Within WC, CaHfCd2Sn4 (P4/mmm, no. 123) (remark: doubtful) is found to have a density of states within about 0.2 eV of the Fermi level of 0.469 states/eV per atom.

Within r2SCAN, ordered Ni2Ge0.5Si0.5 (P-6m2, no. 187) is found to have a density of states within about 0.2 eV of the Fermi level of 0.540 states/eV per atom.

Within r2SCAN, ZnSnN2 (P-6m2, no. 187) is found to have a density of states within about 0.2 eV of the Fermi level of 0.238 states/eV per atom and a mean Fermi velocity of 2.848 10⁵ m/s.

TiRuAl2 (Fm-3m, no. 225) (at 4.5 GPa) was studied in PBE, where its density of states within about 0.2 eV of the Fermi level equals 0.957 states/eV per atom, its mean Fermi velocity equals 2.516 10⁵ m/s and its spin polarisation near the Fermi level equals 59.99 %.

Ni3AuSn2 (P-3m1) was studied in r2SCAN, where its density of states within about 0.2 eV of the Fermi level equals 0.405 states/eV per atom.

An ultrathin sheet of SnSeTe was studied in PBE, where its density of states within about 0.2 eV of the Fermi level equals 0.714 states/eV per atom.

A15 Ti3Ir (-3% biaxial strain in the (111) plane) was studied in PBEsol, where its density of states within about 0.2 eV of the Fermi level equals 1.204 states/eV per atom, its energy relative to the unstrained cell equals 14.25 meV/atom and its mean in-plane stress, positive in tension equals -6.579 GPa.

Within r2SCAN, ordered TiSi0.5Ge0.5 (C2/m, no. 12) (+1% biaxial strain in the (001) plane) is found to have a density of states within about 0.2 eV of the Fermi level of 0.540 states/eV per atom, an energy relative to the unstrained cell of 2.064 meV/atom and a mean in-plane stress, positive in tension of 2.298 GPa.

Au was studied in PBE, where its density of states within about 0.2 eV of the Fermi level equals 0.292 states/eV per atom, its mean Fermi velocity equals 13.24 10⁵ m/s, its shear modulus (Hill average) equals 18.20 GPa, its Young's modulus (Hill average) equals 52.32 GPa, its elastic constant C11 equals 154.5 GPa and its elastic constant C12 equals 133.1 GPa. As measured, Au (Fm-3m) has a shear modulus of 28 GPa (fcc, polycrystal), a Young's modulus of 79 GPa (fcc, 293 K, annealed), a C11 of 192.3 GPa (fcc, 298 K) and a C12 of 157 GPa (fcc).

PbNbO3 (Pm-3m, no. 221) was studied in PBEsol, where its density of states within about 0.2 eV of the Fermi level equals 0.389 states/eV per atom.

Within LDA, WGeSi (I4mm, no. 107) is found to have a density of states within about 0.2 eV of the Fermi level of 0.188 states/eV per atom and a mean Fermi velocity of 4.715 10⁵ m/s.

AuGaS2 (C2/m) (on the lattice of AuInS2) was studied in PBE, where its density of states within about 0.2 eV of the Fermi level equals 0.379 states/eV per atom and its mean Fermi velocity equals 4.984 10⁵ m/s.

HfTa2Nb2N5 (R-3m, no. 166) was studied in r2SCAN, where its density of states within about 0.2 eV of the Fermi level equals 0.396 states/eV per atom.

Mg2HgZnO4 (P4mm, no. 99) was studied in AM05 (remark: doubtful), where its density of states within about 0.2 eV of the Fermi level equals 0.047 states/eV per atom.

Within PBE, InCuNiSn (Pmm2, no. 25) (on the lattice of AgCuNiSn) is found to have a density of states within about 0.2 eV of the Fermi level of 0.294 states/eV per atom.

IrCuAl6 (P-6m2) (at 2.5 GPa) was studied in PBEsol, where its density of states within about 0.2 eV of the Fermi level equals 0.327 states/eV per atom.

Within PBEsol, PdNi3Ge4 (Pm) (at 4.5 GPa) is found to have a density of states within about 0.2 eV of the Fermi level of 0.326 states/eV per atom.

KZn2 (Fd-3m, no. 227) was studied in r2SCAN (remark: doubtful), where its density of states within about 0.2 eV of the Fermi level equals 0.522 states/eV per atom.

Within PBE, PtCoNi2Ge2Si2 (Pm) (-1.5% biaxial strain in the (010) plane) is found to have a density of states within about 0.2 eV of the Fermi level of 0.321 states/eV per atom, an energy relative to the unstrained cell of 2.713 meV/atom and a mean in-plane stress, positive in tension of -2.407 GPa.

Within PBE, NbWO4 (Cmmm, no. 65) (+2.4% biaxial strain in the (001) plane, other dimensions held) is found to have a density of states within about 0.2 eV of the Fermi level of 0.516 states/eV per atom, an energy relative to the unstrained cell of 24.18 meV/atom and a mean in-plane stress, positive in tension of 13.48 GPa.

Within BLYP, TaNbCN (P4/mmm, no. 123) (-2.4% biaxial strain in the (100) plane) is found to have a density of states within about 0.2 eV of the Fermi level of 0.436 states/eV per atom, a mean Fermi velocity of 7.941 10⁵ m/s, an energy relative to the unstrained cell of 22.65 meV/atom and a mean in-plane stress, positive in tension of -13.13 GPa.

SnSi3C2Ge2 (P3m1) was studied in PBEsol+D3, where its density of states within about 0.2 eV of the Fermi level equals 0.157 states/eV per atom.

Within r2SCAN+SOC, Pt3NiGeSi3 (Pm, no. 6) (at 7.5 GPa) is found to have a density of states within about 0.2 eV of the Fermi level of 0.250 states/eV per atom.

Within SCAN, 1T-PtTe2 is found to have a density of states within about 0.2 eV of the Fermi level of 0.393 states/eV per atom.

Within PBEsol, CoAl (P213) (+2.4% shear strain between [110] and [001]) is found to have a density of states within about 0.2 eV of the Fermi level of 0.776 states/eV per atom, an energy relative to the unstrained cell of 1.837 meV/atom and a shear stress of 2.046 GPa.

PbSrCuO3 (Imm2, no. 44) was studied in r2SCAN, where its density of states within about 0.2 eV of the Fermi level equals 0.117 states/eV per atom.

Lu2AuAlSe5 (P3m1, no. 156) (at 1 GPa) was studied in RPBE, where its density of states within about 0.2 eV of the Fermi level equals 0.151 states/eV per atom.

Cd3SeTe2 (P-3m1, no. 164) was studied in PBEsol, where its density of states within about 0.2 eV of the Fermi level equals 0.351 states/eV per atom.

Cu4MgSi (P-6m2, no. 187) (at 10 GPa) was studied in PBEsol, where its density of states within about 0.2 eV of the Fermi level equals 0.140 states/eV per atom.

Within LDA, LiMg (P4/mmm, no. 123) is found to have a density of states within about 0.2 eV of the Fermi level of 0.403 states/eV per atom and a mean Fermi velocity of 9.094 10⁵ m/s.

Within optB88-vdW, ZnB4Sn (Pmmm, no. 47) (at 16 GPa) is found to have a density of states within about 0.2 eV of the Fermi level of 0.186 states/eV per atom.

WSiC2 (P3m1) (-1.2% biaxial strain in the (10-10) plane) was studied in PBEsol, where its density of states within about 0.2 eV of the Fermi level equals 0.350 states/eV per atom.